Computed values

compound  space group  case  experimental value  theory  remark  result
trigonal Te  -  -4.5% uniaxial strain along [1-100]  -  PBEsol+D4  -  lowest zone-center optical phonon frequency (negative if imaginary) 73.99 cm-1
C15 Laves phase BaPd2  Fd-3m  -  -  PET-OMat-S (machine-learned potential)  -  lowest zone-center optical phonon frequency (negative if imaginary) 81.44 cm-1
Y$_{2}$MgH$_{8}$  -  2D sheet  -  DFT-PBEsol  -  lowest zone-center optical phonon frequency (negative if imaginary) -312.8 cm-1
cubic ordered Si$_{0.25}$Ge$_{0.75}$C  P$\bar{4}$3m  -3% biaxial strain in the (111) plane  -  DFT-PBEsol  -  lowest zone-center optical phonon frequency (negative if imaginary) 210.3 cm-1; average ε$_{∞}$ 7.587; zero-frequency electronic refractive index (directional average) 2.755
GeBiSbTe4  -  sheet  -  DFT (LDA)  -  lowest zone-center optical phonon frequency (negative if imaginary) 34.75 cm-1
tetragonal Gd$_{2}$O$_{2}$Te  I4/mmm  -  -  DFT-PBEsol  -  lowest zone-center optical phonon frequency (negative if imaginary) 69.81 cm-1
cubic PdIr$_{3}$  Pm$\bar{3}$m  -  -  DFT-PBEsol  -  lowest zone-center optical phonon frequency (negative if imaginary) 111.9 cm-1
WSeTe  -  2D sheet, +1.6% biaxial strain in its plane  -  SevenNet-l3i5 (machine-learned potential)  -  lowest zone-center optical phonon frequency (negative if imaginary) 95.00 cm-1
wurtzite InSb  -  -  -  DFT-PBE  -  lowest zone-center optical phonon frequency (negative if imaginary) 29.51 cm-1
cubic TiSrO$_{3}$  Pm$\bar{3}$m  -1.5% uniaxial strain along [111]  unstrained TiSrO3 (perovskite, Pm-3m): electronic permittivity 5.2  DFT (LDA)  -  lowest zone-center optical phonon frequency (negative if imaginary) 66.42 cm-1; average ε$_{∞}$ 6.362
tetragonal ordered K$_{0.5}$Na$_{0.5}$H  P4/mmm  +1.5% shear strain between [110] and [001]  -  DFT (LDA)  -  lowest zone-center optical phonon frequency (negative if imaginary) -45.44 cm-1; average ε$_{∞}$ 3.239; zero-frequency electronic refractive index (directional average) 1.800
C  -  2D sheet, +1.2% uniaxial strain in its plane, at right angles to a shortest lattice vector  -  SCC-DFTB+LJ (tight binding)  -  lowest zone-center optical phonon frequency (negative if imaginary) 789.8 cm-1
SrZrPt2Bi2  R3m  -  -  DFT-PBE  -  lowest zone-center optical phonon frequency (negative if imaginary) 51.37 cm-1
tetragonal NaBrF  I4/mmm  -  -  DFT (LDA)  doubtful  lowest zone-center optical phonon frequency (negative if imaginary) 56.17 cm-1
InGaP2  P3m1  -  -  PBEsol+D3  -  lowest zone-center optical phonon frequency (negative if imaginary) 55.84 cm-1
cubic SnInNi$_{2}$  Fm$\bar{3}$m  -  -  PET-OMat-S (machine-learned potential)  -  lowest zone-center optical phonon frequency (negative if imaginary) 90.98 cm-1
NaVSeS  P-6m2  -  -  PET-OMAD-S+D3(BJ) (machine-learned potential)  -  lowest zone-center optical phonon frequency (negative if imaginary) 57.30 cm-1
rhombohedral BiTiO$_{3}$  R$\bar{3}$  -  -  SevenNet-0+D3(BJ) (machine-learned potential)  doubtful: it relaxed to a cell whose proportions differ from the given one's by over 8%  lowest zone-center optical phonon frequency (negative if imaginary) 73.66 cm-1
trigonal ordered MoS$_{1.5}$Te$_{0.5}$  P3m1  +1.5% uniaxial strain along [0001], other dimensions held  -  PET-OMat-S+D3(BJ) (machine-learned potential)  -  lowest zone-center optical phonon frequency (negative if imaginary) 27.43 cm-1
monoclinic ordered Mg$_{0.2}$Zn$_{0.8}$O  C2/m  -  -  rigid-ion Morse (force field)  -  lowest zone-center optical phonon frequency (negative if imaginary) 147.2 cm-1
Ba2ZrSnO6  P4/mmm  +3% biaxial strain in the (100) plane  -  DFT-PBEsol  doubtful  lowest zone-center optical phonon frequency (negative if imaginary) 31.08 cm-1
monoclinic Bi$_{2}$Cd$_{3}$S$_{2}$Cl$_{8}$  C2/m  -  -  DFT (LDA)  -  lowest zone-center optical phonon frequency (negative if imaginary) 22.23 cm-1
trigonal ordered In$_{0.5}$Sc$_{0.5}$N  P3m1  +1% uniaxial strain along [1-100]  -  DFT-PBEsol  -  lowest zone-center optical phonon frequency (negative if imaginary) 122.4 cm-1; average ε$_{∞}$ 6.976
PtSe$_{2}$  -  2D sheet, +1% uniaxial strain in its plane, at right angles to a shortest lattice vector  -  PET-OMAD-S (machine-learned potential)  -  lowest zone-center optical phonon frequency (negative if imaginary) 177.3 cm-1
orthorhombic Ga$_{2}$InAs$_{3}$  Imm2  +4.5% uniaxial strain along [001], other dimensions held  -  DFT-PBE  -  lowest zone-center optical phonon frequency (negative if imaginary) 59.85 cm-1
spinel In$_{2}$CdO$_{4}$  -  -  -  DFT-PBE  -  lowest zone-center optical phonon frequency (negative if imaginary) 83.10 cm-1
NbP  I41md  -  -  DFT-PBEsol  -  lowest zone-center optical phonon frequency (negative if imaginary) 180.0 cm-1
orthorhombic GaIn$_{2}$NAs$_{2}$  Imm2  -  -  PET-MAD-S 1.6 (machine-learned potential)  -  lowest zone-center optical phonon frequency (negative if imaginary) 48.00 cm-1
cubic GaPdLi$_{2}$  F$\bar{4}$3m  -  -  DFT-PBE  -  lowest zone-center optical phonon frequency (negative if imaginary) 147.5 cm-1
NiAs-type TiAs  P63/mmc  -  -  DFT-r2SCAN  -  lowest zone-center optical phonon frequency (negative if imaginary) 190.6 cm-1
tetragonal InBiO$_{2}$Te  I4mm  -  -  SevenNet-0 (machine-learned potential)  -  lowest zone-center optical phonon frequency (negative if imaginary) -40.40 cm-1
cubic Ir$_{2}$Ca  Fd$\bar{3}$m  on the lattice of SrIr2  -  DFT-r2SCAN  -  lowest zone-center optical phonon frequency (negative if imaginary) -34.70 cm-1